DFT results

elementary step BH₂OC(CF₃)(CHC(CF₃)(O))* → BH₂* + hfac* over Ru(0001), hfac: hexafluoroacetylacetonate
functional: RPBE//rev-vdW-DF2
forward activation barrier from the adsorbed reactant: 0.78 eV
saddle-point energy with respect to the gaseous reactant: -0.06 eV